With r2SCAN+U, we obtain for Cu5I2O12 (No. 12) a bulk modulus of 51 GPa.

With r2SCAN+U+rVV10, we obtain for VOF2 (Pmma) a bulk modulus of 143 GPa.

Calculations on Al6FeCrHf4 (No. 164) with DFT (r2SCAN) yield a bulk modulus of 126 GPa.

Calculations on W26S53 (Pm) with r2SCAN+D4 yield a bulk modulus of 53 GPa.

With r2SCAN+U+rVV10, we obtain for Fe3(PO4)(OH)6·3H2O (R3m) a bulk modulus of 64 GPa.

With r2SCAN+U, we obtain for Cu3FeSc2Rh2O9 (P-6m2) a bulk modulus of 177 GPa.

Calculations on WAl2O6 (No. 60) with DFT (r2SCAN) yield a bulk modulus of 238 GPa.

With DFT (r2SCAN), we obtain for ThNiBa2O6 (No. 194) a bulk modulus of 124 GPa.

With DFT (r2SCAN), we obtain for Hf3Tc4Zn (Im-3m) a bulk modulus of 195 GPa.

Calculations on Ti3MnN3 (No. 129) with DFT (r2SCAN) yield a bulk modulus of 225 GPa.

With r2SCAN+rVV10, we obtain for RbBC8 (Pm) a bulk modulus of 103 GPa.

Calculations on NiCoGeO4 (Imma) with r2SCAN+U yield a bulk modulus of 202 GPa.

With DFT (r2SCAN), we obtain for Ti2Sn (P63/mmc) a bulk modulus of 122 GPa.

With DFT (r2SCAN), we obtain for Mo2VSi2 (No. 127) a bulk modulus of 210 GPa.

With r2SCAN+U, we obtain for CuNdO3 (No. 57) a bulk modulus of 136 GPa.

Calculations on Ir2MnB (No. 160) with DFT (r2SCAN) yield a bulk modulus of 246 GPa.

Calculations on discandium carbide (Sc2C) (No. 164) with DFT (r2SCAN) yield a bulk modulus of 82 GPa.

Calculations on TiHf4C5 (No. 87) with DFT (r2SCAN) yield a bulk modulus of 246 GPa.

With DFT (r2SCAN), we obtain for MnFe2PtB2 (I41md) a bulk modulus of 207 GPa.

Calculations on Ga2Mn6Ge (No. 12) with DFT (r2SCAN) yield a bulk modulus of 84 GPa.

With DFT (r2SCAN), we obtain for Mn2DySi2 (No. 139) a bulk modulus of 131 GPa.

Calculations on olivine lithium cobalt arsenate with r2SCAN+U yield a bulk modulus of 93 GPa.

With DFT (r2SCAN), we obtain for Al2CoMn (No. 131) a bulk modulus of 110 GPa.

Calculations on TiCoBiLa2N3 (No. 129) with DFT (PBEsol) yield a bulk modulus of 112 GPa.

Calculations on K3BiTe3 (P213) with r2SCAN+rVV10 yield a bulk modulus of 13 GPa.

With r2SCAN+U+rVV10, we obtain for MnCdGeO4 (No. 62) a bulk modulus of 121 GPa.

Calculations on Zr2BaO5 (No. 65) with DFT (r2SCAN) yield a bulk modulus of 170 GPa.

Calculations on Mn2O5As (No. 15) with DFT (r2SCAN) yield a bulk modulus of 111 GPa.

With DFT (r2SCAN), we obtain for Ti3SbN3 (No. 123) (spin polarization neglected) a bulk modulus of 161 GPa.

Calculations on CoFe3 (No. 123) with DFT (r2SCAN) yield a bulk modulus of 198 GPa.

With DFT (r2SCAN), we obtain for Be3Zr (No. 166) a bulk modulus of 119 GPa.

Calculations on Zr2HfSe4 (No. 58) with r2SCAN+rVV10 yield a bulk modulus of 91 GPa.